Computed values

- trigonal PtCuAl$_{3}$ in #164, Pb dopant on an Al site (next to 6 Al, 1 Cu and 4 Pt), sublattice concentration 1/18: PET-OMat-S (machine-learned potential) substitution energy E$_{sub}$ 2.48 eV
- MoSeTe in P-6m2, Sb substituting for Te, 1 in 8: r2SCAN+D3(BJ) substitution energy E$_{sub}$ 1.15 eV
- rhombohedral InCu$_{3}$O$_{2}$ in #166, N dopant on an O site, sublattice concentration 1/8: revPBE (remark: doubtful: it includes the strain energy of another functional's geometry) substitution energy E$_{sub}$ 2.40 eV
- Zn3InAlO6 in R3m, Tl substituting for Zn (site 1 of 3), 1 in 12: DFT (r2SCAN) substitution energy E$_{sub}$ 3.04 eV
- Nb5C2N3 in Cm, Ti substituting for Nb (site 3 of 5), 1 in 15: DFT (r2SCAN) substitution energy E$_{sub}$ 0.00 eV
- rhombohedral TiNiSi$_{4}$ in #166, Al dopant on a Ni site, sublattice concentration 1/4: DFT-PBE (remark: doubtful: it includes the strain energy of another functional's geometry) substitution energy E$_{sub}$ 2.86 eV
- orthorhombic ordered Ge$_{0.25}$Si$_{0.75}$O$_{2}$ in #65, Al dopant on a Si site (site 1 of 2), sublattice concentration 1/6: DFT-PBEsol substitution energy E$_{sub}$ 1.09 eV
- cubic Ge$_{3}$N$_{4}$ in #220, O dopant on a N site, sublattice concentration 1/16: DFT-PBEsol (remark: doubtful) substitution energy E$_{sub}$ -0.49 eV
- CSi3 in R3m, Sb substituting for C, 1 in 7: DFT-PBEsol (remark: doubtful) substitution energy E$_{sub}$ 0.52 eV
- cubic LuCu$_{5}$, Zn dopant on a Cu site (16-fold site), sublattice concentration 1/20: MACE-MPA-0 (machine-learned potential) substitution energy E$_{sub}$ -0.27 eV
- trigonal Ba$_{3}$SrNb$_{2}$O$_{9}$ in #164, Mo dopant on a Nb site, sublattice concentration 1/4: DFT-PBEsol (remark: doubtful: it includes the strain energy of another functional's geometry) substitution energy E$_{sub}$ 2.87 eV
- rhombohedral ordered Ga$_{0.5}$Al$_{1.5}$O$_{3}$ in #146, Sn dopant on an Al site (site 1 of 3), sublattice concentration 1/12: DFT-PBE (remark: doubtful: it includes the strain energy of another functional's geometry) substitution energy E$_{sub}$ 7.01 eV
- trigonal TaSi$_{5}$C$_{6}$ in #156, B dopant on a C site (site 3 of 6), sublattice concentration 1/24: PET-OMat-S (machine-learned potential) substitution energy E$_{sub}$ 1.85 eV
- rhombohedral SnBiSbSe$_{4}$ in #160, Cl dopant on a Se site (next to 3 Bi and 3 Sb), sublattice concentration 1/16: PET-OMat-S (machine-learned potential) (remark: doubtful: it includes the strain energy of another functional's geometry) substitution energy E$_{sub}$ -0.29 eV
- hexagonal SbNbS$_{4}$ in #187, Ti dopant on a Nb site, sublattice concentration 1/4: DFT (r2SCAN) (remark: doubtful: it includes the strain energy of another functional's geometry) substitution energy E$_{sub}$ -0.39 eV
- trigonal HfSnSSe$_{3}$ in #156, As dopant on a Se site (site 1 of 3), sublattice concentration 1/12: PBE+D3(BJ) substitution energy E$_{sub}$ 1.97 eV
- zinc blende CuBr, Mn dopant on a Cu site, sublattice concentration 1/16: DFT-PBEsol substitution energy E$_{sub}$ 1.27 eV
- monoclinic Hf$_{2}$TiSnO$_{8}$ in #3, N dopant on an O site (site 4 of 4), sublattice concentration 1/32: DFT-PBE substitution energy E$_{sub}$ 5.17 eV
- triclinic In$_{2}$Ga$_{4}$P$_{5}$As in #1, Hg dopant on an In site (next to 1 As and 3 P), sublattice concentration 1/4: DFT-PBE (remark: doubtful: it includes the strain energy of another functional's geometry) substitution energy E$_{sub}$ 1.29 eV
- hexagonal SrIn$_{2}$As$_{2}$ in #194, P dopant on an As site, sublattice concentration 1/12: DFT (r2SCAN) (remark: doubtful) substitution energy E$_{sub}$ 0.09 eV
- trigonal SrMg$_{2}$Sb$_{2}$ in #164, Ag dopant on a Mg site, sublattice concentration 1/12: PBE+D3(BJ) (remark: doubtful: it includes the strain energy of another functional's geometry) substitution energy E$_{sub}$ 1.33 eV
- orthorhombic ZnSe$_{2}$O$_{5}$ in #60, Cl dopant on an O site (site 1 of 3), sublattice concentration 1/20: MACE-MPA-0 (machine-learned potential) substitution energy E$_{sub}$ 1.78 eV
- MgZn5S3Te3 in Pm, Li substituting for Zn (site 2 of 5), 1 in 10: r2SCAN+rVV10 (remark: doubtful: it includes the strain energy of another functional's geometry) substitution energy E$_{sub}$ -0.21 eV
- SrPb3S2Se2 in R-3m, Ba substituting for Sr, 1 in 4: DFT-PBEsol substitution energy E$_{sub}$ 0.23 eV